At the ωB97M-V/SMD//B3LYP-D4 level, the second transition state in the aqueous cleavage of the Zr-O bond of Zr(OH)3-OSi(OH)3 (a cluster model of a silicate of Zr) by H2O2 (keeping its O-O bond) (3 further explicit waters, etchant at 1 mol/L, a path on which the metal first binds the new group; at this point: 3 H transfers) shows a Wiberg bond index of the Zr–O bond to the leaving group of 0.65, an intrinsic atomic orbital (IAO) charge on the Zr center of 1.72 e and a charge of the departing O atom in the intrinsic atomic orbital basis of -0.99 e.
At the ωB97M-V/SMD//B3LYP-D4 level, the intermediate for Zr-O bond breaking in aqueous HF etching of ZrO$_2$ (cluster model Zr(OH)$_2$F-OZr(OH)$_3$) (3 further explicit waters, etchant at 1 mol/L, a path on which the metal first binds the new group; at this point: with the bond whole and a new group other than water on the metal) shows a Wiberg bond index of the Zr–O bond to the leaving group of 0.17, an intrinsic atomic orbital (IAO) charge on the Zr center of 1.81 e and a charge of the departing O atom in the intrinsic atomic orbital basis of -0.67 e.
According to ωB97M-V/SMD//B3LYP-D4, the first intermediate in the aqueous cleavage of the Zr-O bond of Zr(OH)3-OSi(OH)3 (a cluster model of a silicate of Zr) by HF2⁻ (3 further explicit waters, etchant at 1 mol/L, a path on which the metal first binds the new group; at this point: with the bond whole and a new group other than water on the metal) has a Wiberg bond index of the Zr–O bond to the leaving group of 0.73, an intrinsic atomic orbital (IAO) charge on the Zr center of 1.77 e, a charge of the departing O atom in the intrinsic atomic orbital basis of -0.97 e and a Wiberg index of the Zr–F bond just formed of 0.62.
At the ωB97M-V/SMD//B3LYP-D4 level, the third intermediate in the aqueous cleavage of the Zr-O bond of Zr(OH)3-OZr(OH)3 (a cluster model of ZrO2) by HO2⁻ (keeping its O-O bond) (3 further explicit waters, etchant at 1 mol/L, a path on which the metal first binds the new group; at this point: with the bond whole and a new group other than water on the metal) shows a Wiberg bond index of the Zr–O bond to the leaving group of 0.88, an intrinsic atomic orbital (IAO) charge on the Zr center of 1.69 e and a charge of the departing O atom in the intrinsic atomic orbital basis of -0.87 e.
At the ωB97M-V/SMD//B3LYP-D4 level, the second transition state for Zr–O bond cleavage in Zr(OH)$_3$-OZr(OH)$_3$ (ZrO$_2$ cluster model) by HCl in aqueous solution (3 further explicit waters, etchant at 1 mol/L, its parts already together, a path on which the metal first binds the new group; at this point: Zr-O breaks) shows a Wiberg bond index of the Zr–O bond to the leaving group of 0.06, an intrinsic atomic orbital (IAO) charge on the Zr center of 1.68 e and a charge of the departing O atom in the intrinsic atomic orbital basis of -0.82 e.
At the ωB97M-V/SMD//B3LYP-D4 level, the first intermediate in the aqueous cleavage of the Zr-O bond of Zr(OH)3-OSi(OH)3 (a cluster model of a silicate of Zr) by HF (3 further explicit waters, etchant at 1 mol/L, a path on which the metal first binds the new group; at this point: with the bond whole and a new group other than water on the metal) shows a Wiberg bond index of the Zr–O bond to the leaving group of 0.70, an intrinsic atomic orbital (IAO) charge on the Zr center of 1.77 e, a charge of the departing O atom in the intrinsic atomic orbital basis of -0.98 e and a Wiberg index of the Zr–F bond just formed of 0.63.
According to ωB97M-V/SMD//B3LYP-D4, the second activated complex formed when an aqueous HF$_2$⁻ ion cleaves the zirconium–oxygen bond of the ZrO$_2$ model compound Zr(OH)$_3$-OZr(OH)$_3$ (3 further explicit waters, etchant at 1 mol/L, a path on which the metal first binds the new group; at this point: Zr-F forms) has a Wiberg bond index of the Zr–O bond to the leaving group of 0.86, an intrinsic atomic orbital (IAO) charge on the Zr center of 1.78 e, a charge of the departing O atom in the intrinsic atomic orbital basis of -0.84 e and a WBI of the forming Zr–F bond of 0.08.
According to ωB97M-V/SMD//B3LYP-D4, the third transition state in the aqueous cleavage of the Zr-O bond of Zr(OH)3-OSi(OH)3 (a cluster model of a silicate of Zr) by HCl (3 further explicit waters, etchant at 1 mol/L, its parts already together, a path on which the metal first binds the new group; at this point: Zr-O breaks) (remark: the vibrations don't confirm a saddle) has a Wiberg bond index of the Zr–O bond to the leaving group of 0.04, an intrinsic atomic orbital (IAO) charge on the Zr center of 1.71 e and a charge of the departing O atom in the intrinsic atomic orbital basis of -0.93 e.
At the ωB97M-V/SMD//B3LYP-D4 level, the third transition state in the aqueous cleavage of the Zr-O bond of Zr(OH)3-OSi(OH)3 (a cluster model of a silicate of Zr) by HF (3 further explicit waters, etchant at 1 mol/L, a path on which the metal first binds the new group; at this point: Zr-O breaks) shows a Wiberg bond index of the Zr–O bond to the leaving group of 0.06, an intrinsic atomic orbital (IAO) charge on the Zr center of 1.84 e and a charge of the departing O atom in the intrinsic atomic orbital basis of -0.89 e.
At the ωB97M-V/SMD//B3LYP-D4 level, the third transition state in the aqueous cleavage of the Zr-O bond of Zr(OH)3-OZr(OH)3 (a cluster model of ZrO2) by HF2⁻ with NH4⁺ (3 further explicit waters, etchant at 1 mol/L, its parts already together, a path on which the metal first binds the new group; at this point: Zr-F forms) shows a Wiberg bond index of the Zr–O bond to the leaving group of 0.50, an intrinsic atomic orbital (IAO) charge on the Zr center of 1.80 e, a charge of the departing O atom in the intrinsic atomic orbital basis of -0.82 e and a WBI of the forming Zr–F bond of 0.07.
At the ωB97M-V/SMD//B3LYP-D4 level, the first intermediate in the cleavage of the Zr–O bond of the ZrO$_2$ cluster model Zr(OH)$_3$-OZr(OH)$_3$ by H$_2$SO$_4$ in aqueous solution (3 further explicit waters, etchant at 1 mol/L, its parts already together, a path on which the metal first binds the new group; at this point: with the bond whole and a new group other than water on the metal) shows a Wiberg bond index of the Zr–O bond to the leaving group of 0.49, an intrinsic atomic orbital (IAO) charge on the Zr center of 1.76 e and a charge of the departing O atom in the intrinsic atomic orbital basis of -0.82 e.